At the r²SCAN level, NiFe$_{2}$V [P4/mmm, No. 123] shows an avg. Bader vol. (V) of 9.8 Å^3, an avg. Bader vol. (Fe) of 12.0 Å^3 and an avg. Bader vol. (Ni) of 12.8 Å^3.